PET-MAD-S 1.6 (machine-learned potential) run on tetragonal Zn2PtAg (space group P4/mmm, No. 123) finished: formation energy per atom = -0.35 eV/atom
r2SCAN run on tetragonal KMg4PAs2 (space group P4/mmm, No. 123) finished: formation energy per atom = -0.79 eV/atom
LDA run on PtAuZn (space group I4mm) finished: formation energy per atom = -0.30 eV/atom
SCAN run on tetragonal LaRu2Si2B (space group P4/mmm, No. 123) finished: formation energy per atom = -0.71 eV/atom
PET-OMat-S (machine-learned potential) run on orthorhombic Zn2SeTe (space group Pmc2_1, No. 26) finished: formation energy per atom = -0.58 eV/atom
PET-OMAD-S (machine-learned potential) run on orthorhombic Ga2AlPN2 (space group Imm2, No. 44) finished: formation energy per atom = -0.53 eV/atom
PET-OMat-S (machine-learned potential) run on tetragonal Ni2CuSn (space group I4/mmm, No. 139) finished: formation energy per atom = -0.15 eV/atom
LDA run on Ca3GaN3 (space group P4/mmm) (remark: doubtful: it includes the strain energy of another functional's geometry) finished: formation energy per atom = -0.89 eV/atom
HSE06 run on La3AgAl3Ge2 (space group P-62m) finished: formation energy per atom = -0.67 eV/atom
MACE-MPA-0 (machine-learned potential) run on monoclinic Nb8AgPd3 (space group C2/m, No. 12) finished: formation energy per atom = -0.16 eV/atom
rMS-RPBEl run on hexagonal Hf4GeC2S (space group P-6m2, No. 187) finished: formation energy per atom = -1.10 eV/atom
r2SCAN run on orthorhombic W2CuNi (space group Pmm2, No. 25) finished: formation energy per atom = 0.24 eV/atom
r²SCAN-L run on tetragonal TiTaGe (space group I4/mmm, No. 139) (remark: doubtful: it includes the strain energy of another functional's geometry) finished: formation energy per atom = -0.44 eV/atom
LDA run on orthorhombic Sr2Zn3O5 (space group Immm, No. 71) (remark: doubtful: it includes the strain energy of another functional's geometry) finished: formation energy per atom = -2.22 eV/atom
HSE06 run on chalcopyrite CuGaTe2 (space group I-42d) finished: formation energy per atom = -0.43 eV/atom; vs expt.: formation enthalpy = -168.2 kJ/mol
RPA@r²SCAN run on RbRhTe2 (space group R-3m) finished: formation energy per atom = -0.70 eV/atom
PBEsol run on orthorhombic Ta6Cr2FeCo3 (space group Immm, No. 71) finished: formation energy per atom = -0.11 eV/atom
HSE06 run on monoclinic CsK2Tl2H5 (space group C2/m, No. 12) finished: formation energy per atom = 0.07 eV/atom
MACE-MPA-0 (machine-learned potential) run on tetragonal Ga4N3P (space group I-42m, No. 121) finished: formation energy per atom = -0.29 eV/atom
optPBE-vdW run on tetragonal LuScCu2O2Te2 (space group P4mm, No. 99) finished: formation energy per atom = -1.80 eV/atom
r2SCAN run on rhombohedral CdLaAg2 (space group R-3m, No. 166) finished: formation energy per atom = -0.28 eV/atom
MS-B86bl run on tetragonal SrMg2InGe (space group I4mm, No. 107) (remark: doubtful: it includes the strain energy of another functional's geometry) finished: formation energy per atom = -0.40 eV/atom
PBEsol run on monoclinic ZnGa2Se2S2 (space group C2, No. 5) finished: formation energy per atom = -0.68 eV/atom
MACE-MPA-0 (machine-learned potential) run on orthorhombic SrSnO3 (space group Imma, No. 74) finished: formation energy per atom = -2.38 eV/atom